Computed values

monoclinic ordered Zr<sub>0.5</sub>Ti<sub>0.5</sub>O<sub>2</sub> [P2/c] by DFT (PBE) -> shortest distance between two atoms 1.932 Å
monoclinic Sn<sub>5</sub>CdS<sub>6</sub> [Pm], neutral cadmium antisite on the tin site (site 3 of 5), 24-atom simulation cell, with respect to the elemental phases by r²SCAN+rVV10 -> formation energy 0.22 eV
orthorhombic PNbO<sub>4</sub> [Cmmm] by HSE06 hybrid DFT -> computed band gap 0.00 eV
monoclinic ordered Ge<sub>0.75</sub>Sn<sub>0.25</sub>(110) [C2/m], H-capped slab of thickness 11.9 Å by DFT (PBEsol) -> surface energy relative to the bulk and H2 molecules 0.395 J/m²